| compound | case | method | work function [eV] |
|---|---|---|---|
| MnAu3 | (100) film, about 8 Å thick, with Pd for the outermost Au | WC | 4.47 |
| intermetallic V2Ru | (0001) thin film, thickness ≈ 13 Å, indexed as {111} in the underlying cubic cell, Cr substituted for the outermost V | r2SCAN meta-GGA | 4.44 |